Computed values

Formula, Case, Functional, Remark, NQCC C_Q for ¹⁷O [MHz]
low-density amorphous InGaZnO4 (5.53 g/cm³), "O atom (bonded to 2 In, 1 Ga and 1 Zn; 3.50 Å from the defect) at an O vacancy (charge 0; the missing O was bonded to 2 In and 1 Ga; nearest metals In at 1.5 Å, In at 2.0 Å, Ga at 2.9 Å, Ga at 3.2 Å and In at 3.2 Å)", HSE06 on r2SCAN geometries, "such values missed their lab check; a learned potential made the glass; the sign means little, as η is near 1", 3.07